Simulation summary

- Pt₃TiTeSe₇ in Cm: optB88-vdW DOS within ~0.4 eV of EF 0.272 states/eV per atom
- Al3PAs2 in Imm2, (010) surface, 17.9 Å film: DFT (LDA) computed band gap 1.0 eV
- La₂Sc₄Ge₃O₂ in I4/mmm: DFT-HSE06 (remark: doubtful: it includes the strain energy of another functional's geometry) formation enthalpy -1.8 eV/atom
- Fe3Ni2 in Pmna, (100) surface, 8.0 Å film: DFT (LDA) magnetic moment per atom 1.8 μ_B/atom
- Nb-W-Mo compound NbWMo in C2/m, (100) face, 7.8 Å film: HISS+SOC (remark: doubtful: it includes the strain energy of another functional's geometry) surface formation energy 3.7 J m⁻²
- Li₂CaAg₂P₂ (lithium calcium silver phosphide) in R3̄m: PET-OMat-S (machine-learned potential) lowest optical phonon frequency at Γ (imaginary shown as negative) 63.46 cm⁻¹
- InAl₃GaBP₆ in Cm: DFT-r2SCAN average volume per atom 20 Å3/atom
- Ti-V-Al compound TiVAl₂ in P4/mmm, neutral missing vanadium atom, 36-atom cell: DFT-PBEsol DOS within ~0.4 eV of EF 0.788 states/eV per atom